Calculated properties

PdScSn (P$\bar{6}$2c), neutral vacancy on the Pd sublattice ($\mathrm{V_{Pd}}$) (10-fold site), 36-atom supercell, elemental reference states; rMS-RPBEl (remark: doubtful: it includes the strain energy of another functional's geometry); ΔE$_f$ 2.36 eV
La$_3$Zn$_2$ (I4/mmm), Hf dopant on a La site ($\mathrm{Hf_{La}}$) (13-fold site), site fraction 1/15; optB88-vdW (remark: doubtful: it includes the strain energy of another functional's geometry); substitution energy E$_{sub}$ 0.83 eV